| crystal | space group | theory | result |
|---|---|---|---|
| Zr$_{6}$OS | R$\bar{3}$ | r2SCAN | real part ε$_{1}$ of the complex permittivity for 633 nm light 4.6; imaginary part of the dielectric function at 633 nm 23 |
| RbErP$_{2}$Se$_{7}$ | C2 | r²SCAN+rVV10 | CBM effective mass 0.55 m_0 |